Simulation summary

Sn-site Cu in tetragonal rutile O2Sn (charge 0, spin 3/2, about C2v symmetry, nucleus: Sn with 6 O at 2.05 to 2.09 Å, 3.15 Å from the atom with the most spin, mean of 2 alike) was studied in HSE06 (remark: the ground state is unsure; the isotropic part lacks core polarization), where its principal ¹¹⁹Sn hyperfine value (smallest in size) equals 69.7 MHz, its principal ¹¹⁹Sn hyperfine value (middle in size) equals 72.9 MHz and its principal ¹¹⁹Sn hyperfine value (largest in size) equals 73.2 MHz.